1. monoclinic ordered MgSn0.5Ge0.5O3 (No. 8), (100) plane strained biaxially by -0.5%: PET-OMat-S (machine-learned potential) energy relative to the unstrained structure 0.353 meV per atom, ⟨σ∥⟩ (tension positive) -0.966 GPa
2. RuNi3Ge4 (Pm), +3.6% uniaxial strain along [001], other dimensions held: SevenNet-0 (machine-learned potential) (remark: doubtful: it relaxed to a cell whose proportions differ from the given one's by over 8%) energy relative to the unstrained structure 7.946 meV per atom, tension-positive uniaxial stress 4.967 GPa
3. Ba2FeNbO6 (P4/mmm), +2.4% biaxial strain in the (001) plane: CHGNet 0.3.0 (machine-learned potential) energy relative to the unstrained structure 12.23 meV per atom, ⟨σ∥⟩ (tension positive) 5.768 GPa
4. Ga2SeS (P63mc), -2% uniaxial strain along [1-100]: SevenNet-l3i5+D3(BJ) (machine-learned potential) energy relative to the unstrained structure 2.106 meV per atom, tension-positive uniaxial stress -1.467 GPa
5. trigonal GeTi3O8 (No. 149), -4.5% strain along the [0001] axis, no transverse cell relaxation: rigid-ion Morse (force field) (remark: doubtful) energy relative to the unstrained structure 20.96 meV per atom, tension-positive uniaxial stress -6.486 GPa
6. cubic ordered Ba0.5Ca0.5TiO3 (No. 225), (111) plane strained biaxially by +0.75%: SevenNet-0 (machine-learned potential) energy relative to the unstrained structure 1.451 meV per atom, ⟨σ∥⟩ (tension positive) 2.466 GPa
7. rhombohedral Al2NP (No. 160), under biaxial strain of +2.4% in the (0001) plane, other dimensions fixed: TPSS energy relative to the unstrained structure 13.55 meV per atom, ⟨σ∥⟩ (tension positive) 5.739 GPa
8. monoclinic ordered W0.5Mo0.5Si2 (No. 3), (001) plane strained biaxially by +1.5%: DFT (PBEsol) energy relative to the unstrained structure 7.511 meV per atom, ⟨σ∥⟩ (tension positive) 6.109 GPa